mBEEF predicts that Ti4C3O (space group R-3m) has a DOS within ~0.4 eV of E<sub>F</sub> of 0.401 states/eV per atom.

HISS gives neutral antisite Zn on the Ta sublattice (ZnTa) in tetragonal TaPdZn<sub>2</sub> (space group No. 123) (32-atom simulation cell) a DOS within ~0.4 eV of E<sub>F</sub> of 0.367 states/eV per atom.